GeSi₃C₃Sn (space group Pm, monoclinic); PET-MAD-S 1.6 (machine-learned potential); volume: 15.3 Å3/atom
Zn₃Cd₂S₃Se₂ (space group R3m, rhombohedral), -0.8% biaxial strain in the (0001) plane; r2SCAN+rVV10; calculated smallest direct gap: 1.665 eV
NiPd₂IrGe₂ (space group P-4m2, tetragonal), -2.4% uniaxial strain along [100]; GGA-PBE; volume: 15.0 Å3/atom
TaWGe2Si2 (space group C2); PET-OMat-S (machine-learned potential); volume: 15.1 Å3/atom
carbon (space group R-3, rhombohedral); GGA-PBE; crystal density: 3.544 g cm⁻³; average nearest-neighbour interatomic distance: 1.495 angstrom; a: 6.350 angstrom; c lattice constant: 3.868 angstrom; shortest interatomic distance involving C: 1.480 angstrom; vs observed: C (graphite, P63/mmc): density = 2.267 g/cm³ (288 K, X-ray density)
NaKO (space group F-43m, cubic), at 15 GPa; GGA-PBE; a: 5.609 angstrom; crystal density: 2.940 g cm⁻³; average nearest-neighbour interatomic distance: 2.429 angstrom; minimum first-shell distance around Na: 2.429 angstrom; longest Na–neighbour distance in the first coordination sphere: 2.429 angstrom; relative change in volume ΔV/V0: -22.50 %
Ni₃Co₃FeMn (space group P-4m2, tetragonal), -2% biaxial strain in the (001) plane; r2SCAN meta-GGA; perpendicular strain ε⊥ along the (001) normal: 2.181 %
NaBiNb2O6 (space group Fm-3m); SevenNet-l3i5 (machine-learned potential); lowest q = 0 optical phonon frequency ν_opt (minus sign if imaginary): -144.2 cm-1